monoclinic WO3 (P21/c), +1.5% biaxial strain in the (010) plane, other dimensions held
functional: PBEsol
strain energy: 3.302 meV atom⁻¹
mean in-plane stress (negative in compression): 2.717 GPa

Ti3AlN (Pm-3m), +3.6% uniaxial strain along [001]
functional: MACE-MPA-0 (machine-learned potential)
volume: 14.3 A^3/atom

B7As3Sb4 (R3), -3.6% biaxial strain in the (0001) plane, other dimensions held
functional: mTASK
calculated direct gap Eg,dir: 2.219 eV

MgSe2 (P-3m1)
functional: r²SCAN+D3(BJ)
average band velocity magnitude at EF: 4.289 10⁵ m/s
E − E(Pa-3): 500.0 meV atom⁻¹

HfTaF6 (Fm-3m)
functional: TASK
remark: doubtful: a missing or small moment may come from starting with too little spin, or none
D(E) averaged from about 0.2 eV below to about 0.2 eV above EF: 1.154 states/eV per atom

PtCuF4 (Immm)
functional: SevenNet-0 (machine-learned potential)
remark: without LO-TO splitting
highest phonon wavenumber at q = 0 (without LO–TO splitting): 552 cm^-1

Sc2Pt8Bi (P4/mmm)
functional: SevenNet-l3i5 (machine-learned potential)
lowest ω_opt(Γ) (< 0 if imaginary): 39.85 cm^-1

InGa4Al2Sb7 (R3m), -4.5% biaxial strain in the (0001) plane, other dimensions held
functional: HSE06
calculated direct gap Eg,dir: 0.981 eV